[r2SCAN+rVV10] EuMgPBr (R-3m): ρ_calc = 4.46 g cm⁻³, E_compound − E_competing phases = 30 meV/atom, cohesive energy (E_coh) = 3.88 eV per atom
[GGA-PBE] RbGd2F7 (Cmcm): ρ_calc = 5.48 g cm⁻³, E_compound − E_competing phases = 39 meV/atom, cohesive energy (E_coh) = 5.41 eV per atom
[r²SCAN] BaFe₂S₄ (I422): ρ_calc = 3.61 g cm⁻³, cohesive energy (E_coh) = 4.49 eV per atom
[r²SCAN] KLi₂Be₃P₃ (C2/m): ρ_calc = 1.82 g cm⁻³, E_compound − E_competing phases = 59 meV/atom, cohesive energy (E_coh) = 3.42 eV per atom
[r2SCAN+U] vanadyl arsenate (VO(AsO₄)) (P4/n): ρ_calc = 3.97 g cm⁻³, E_compound − E_competing phases = 11 meV/atom
[r²SCAN] LiIn₂ (F4̄3m): ρ_calc = 5.23 g cm⁻³, E_compound − E_competing phases = 32 meV/atom, cohesive energy (E_coh) = 2.34 eV per atom, DOS(EF) = 0.39 per eV per atom
[r²SCAN] beryllium carbonate (BeCO₃) (P3₁21): ρ_calc = 2.64 g cm⁻³, E_compound − E_competing phases = 32 meV/atom, cohesive energy (E_coh) = 6.01 eV per atom
[r²SCAN] omega-phase titanium: ρ_calc = 4.67 g cm⁻³, E_compound − E_competing phases = 0 meV/atom, cohesive energy (E_coh) = 4.68 eV per atom, DOS(EF) = 0.74 per eV per atom [observed: Ti (P63/mmc): density = 4.5 g/cm³ (298 K), cohesive energy = 112 kcal/mol, or 4.86 eV per atom (298 K)]
[rev-vdW-DF2] ZrBr (R-3m): ρ_calc = 5.70 g cm⁻³, E_compound − E_competing phases = -22 meV/atom, DOS(EF) = 0.18 per eV per atom
[r²SCAN] barium aluminum oxide (BaAl₂O₄) (P2₁2₁2₁): ρ_calc = 4.07 g cm⁻³, E_compound − E_competing phases = -22 meV/atom, cohesive energy (E_coh) = 6.27 eV per atom [observed: BaAl2O4 (P63): density = 3.99 g/cm³]
[r²SCAN] Nb₃Co₅B₂ (P4/mbm): ρ_calc = 8.53 g cm⁻³, E_compound − E_competing phases = 56 meV/atom, cohesive energy (E_coh) = 5.84 eV per atom, DOS(EF) = 0.57 per eV per atom
[r²SCAN] orthorhombic AgTaO3 (Cmcm): ρ_calc = 9.23 g cm⁻³, E_compound − E_competing phases = 0 meV/atom, cohesive energy (E_coh) = 6.10 eV per atom [observed: AgTaO3 (perovskite type): density = 9.244 g/cm³ (X-ray cell volume)]
[r2SCAN+rVV10] PtSi₂O₆ (P4₂/mnm): ρ_calc = 7.33 g cm⁻³, E_compound − E_competing phases = 111 meV/atom, cohesive energy (E_coh) = 5.80 eV per atom
[r²SCAN] Sr₂BN₂F (P4/nmm): ρ_calc = 4.05 g cm⁻³, E_compound − E_competing phases = 91 meV/atom, cohesive energy (E_coh) = 5.33 eV per atom [observed: Sr2BN2F (orthorhombic): density = 3.933 g/cm³ (X-ray density)]
[r²SCAN] EuWO₂N (P4/mmm): ρ_calc = 10.20 g cm⁻³, E_compound − E_competing phases = 67 meV/atom, cohesive energy (E_coh) = 6.24 eV per atom, DOS(EF) = 0.34 per eV per atom
[r²SCAN] Y₄RhSi₃ (C2/m): ρ_calc = 5.12 g cm⁻³, E_compound − E_competing phases = 95 meV/atom, cohesive energy (E_coh) = 5.32 eV per atom, DOS(EF) = 0.39 per eV per atom
[r2SCANh] CaLaH₅ (P4/mmm): ρ_calc = 3.55 g cm⁻³, E_compound − E_competing phases = 101 meV/atom
[r²SCAN] Cs3Na2In3Br12 (P-4m2): ρ_calc = 4.23 g cm⁻³, E_compound − E_competing phases = 27 meV/atom, cohesive energy (E_coh) = 2.85 eV per atom
[r²SCAN] Na₆AgCl₈ (Fm3̄m): ρ_calc = 2.53 g cm⁻³, cohesive energy (E_coh) = 3.08 eV per atom, DOS(EF) = 0.418 per eV per atom
[r²SCAN] Na4LiCoS4 (I222): ρ_calc = 2.34 g cm⁻³, E_compound − E_competing phases = 42 meV/atom, cohesive energy (E_coh) = 3.34 eV per atom
[r²SCAN] VSeS (P21/m): ρ_calc = 4.55 g cm⁻³, E_compound − E_competing phases = 40 meV/atom, cohesive energy (E_coh) = 4.32 eV per atom, DOS(EF) = 0.33 per eV per atom
[r²SCAN] U₆C₅As₃ (C2/m): ρ_calc = 11.04 g cm⁻³, E_compound − E_competing phases = 47 meV/atom, cohesive energy (E_coh) = 6.30 eV per atom, DOS(EF) = 0.77 per eV per atom
[r²SCAN] Zr₂MnH₆ (I4/mmm): ρ_calc = 5.26 g cm⁻³, cohesive energy (E_coh) = 3.62 eV per atom, DOS(EF) = 0.163 per eV per atom
[r²SCAN] rock-salt niobium(III) nitride: ρ_calc = 8.27 g cm⁻³, E_compound − E_competing phases = 231 meV/atom, cohesive energy (E_coh) = 6.72 eV per atom, DOS(EF) = 0.43 per eV per atom [observed: density = 8.3 g/cm³ (δ, cubic), cohesive energy = 7.49 eV per atom (NaCl type)]
[GGA-PBE] MgSn₃ (Pm3̄m): ρ_calc = 6.03 g cm⁻³, E_compound − E_competing phases = 47 meV/atom, cohesive energy (E_coh) = 2.78 eV per atom, DOS(EF) = 0.39 per eV per atom
[r2SCAN+rVV10] ordered ZrI₀.₅Cl₂.₅ (Amm2): ρ_calc = 3.46 g cm⁻³, E_compound − E_competing phases = 13 meV/atom, cohesive energy (E_coh) = 4.43 eV per atom
[r2SCAN+rVV10] cesium diiodobromide (CsI₂Br) (Pnma): ρ_calc = 4.55 g cm⁻³, E_compound − E_competing phases = -16 meV/atom, cohesive energy (E_coh) = 2.35 eV per atom
[r²SCAN] gadolinium metaborate (GdB₃O₆) (P2₁): ρ_calc = 5.58 g cm⁻³, E_compound − E_competing phases = 17 meV/atom, cohesive energy (E_coh) = 6.89 eV per atom
[r²SCAN] copper chromium disulfide (CuCrS₂) (R3m): ρ_calc = 4.57 g cm⁻³, E_compound − E_competing phases = 10 meV/atom, cohesive energy (E_coh) = 4.09 eV per atom
[r2SCAN+rVV10] Cs₂GeI₂Br₄ (I4/mmm): ρ_calc = 4.66 g cm⁻³, E_compound − E_competing phases = 19 meV/atom, cohesive energy (E_coh) = 2.78 eV per atom
[r2SCAN+U] vanadyl molybdate (VMoO₅) (P4/nmm): ρ_calc = 3.90 g cm⁻³, E_compound − E_competing phases = 21 meV/atom
[r²SCAN] CoTiNb2S6 (P6322): ρ_calc = 4.64 g cm⁻³, E_compound − E_competing phases = 49 meV/atom, cohesive energy (E_coh) = 5.22 eV per atom, DOS(EF) = 0.41 per eV per atom